Calculated properties

We ran DFT-r2SCAN on LaRuGe [P4/nmm, No. 129] and found that its median phonon energy weighted by contribution to the resistivity at 77 K is 11 meV.
When Cu2Ga2Te3S [C2, No. 5] is calculated with r2SCAN+rVV10 and r2SCAN (remark: signs depend on the cell's orientation), the piezoelectric stress constant (e14) is -0.08 C/m², the piezoelectric stress constant (e16) is 0.08 C/m², the piezoelectric stress constant (e21) is 0.14 C/m², the piezoelectric stress constant (e22) is 0.05 C/m², the piezoelectric stress constant (e23) is 0.02 C/m² and the piezoelectric stress constant (e25) is -0.08 C/m².